We ran GGA-PBEsol on Al2Ca2O5 (No. 69) and found that its ε_∞ (isotropic average) is 3.461 and its long-wavelength index of refraction (isotropic average) is 1.861.

When BeCs2O2 (No. 139) is calculated with DFT-LDA, the theoretical lowest direct bandgap is 2.930 eV.

We ran r2SCAN0+SOC on Ga3Al5P8 (R3m) and found that its theoretical lowest direct bandgap is 3.759 eV.

We ran r2SCAN meta-GGA on KNO2 (Amm2) (remark: doubtful) and found that its electron effective mass m* is 2.84 m_0.

We ran HSE06 hybrid DFT on Al5NbTi2 (No. 25) and found that its K_0 is 127 GPa.

When NiAuSb2 (No. 164) is calculated with HSE06 hybrid DFT (remark: doubtful: it includes the strain energy of another functional's geometry), the E_form is -0.2 eV/atom.

When LiTl2GaF6 (P-3m1) is calculated with GGA-PBEsol, the electron effective mass m* is 0.57 m_0.

We ran LAK on In3Ni2Sr (No. 191) and found that its mean atomic volume is 22 Å³/atom.

We ran HSE06 hybrid DFT on CdMg6O7 (No. 166) and found that its theoretical electronic band gap is 4.1 eV.

When Lu4C3 (No. 220) is calculated with SevenNet-l3i5 (machine-learned potential), the E_form is -0.4 eV/atom.

We ran AM05 on ordered TlAuSe1.5S0.5 (No. 38) (uniaxial strain ∥ [010]: +2.4%) and found that its density of states within about 0.2 eV of the Fermi energy is 0.073 states/eV per atom.

When GaB3Sb2As2 (No. 8) is calculated with GGA-PBEsol (remark: without LO-TO splitting), the highest phonon wavenumber at q = 0 (without LO–TO splitting) is 624 cm^-1.